Simulation summary

r2SCAN run on GaAg6Ge9As12 (I-4) finished: volume = 22.0 A^3/atom
derived from a search for surface states (r2SCAN) run on wurtzite beryllium selenide (remark: may differ on a face or cut of like energy) finished: bulk bandgap retention at the surface with a semilocal functional = 92 %